Calculated properties

Calculations on rhombohedral As2Te2S (space group R-3m) with HSE06 yield a calculated band gap of 0.9 eV.
Calculations on Nd4Si4O5N6 (space group P213) with HSE06 (remark: 4f levels left out) yield a calculated band gap of 4.8 eV.
With r2SCAN+rVV10, we obtain for tetragonal Ag2PbBeS4 (space group I-4) a calculated band gap of 0.4 eV.
Calculations on Ba3AgSbO6 (space group R-3c) with HSE06 yield a calculated band gap of 3.5 eV.
Calculations on Al2Si2O7 (space group P21/c) with r2SCAN0 yield a calculated band gap of 8.7 eV.
With HSE06+D3, we obtain for monoclinic B15PN16 (space group C2) a calculated band gap of 3.7 eV.
With r2SCAN, we obtain for monoclinic Ti4PtAuC3 (space group P2_1/m) a calculated band gap of 0.0 eV.
Calculations on triclinic Nb2Te3SeI4 (space group P1) with G0W0 with spin-orbit coupling yield a calculated band gap of 1.5 eV.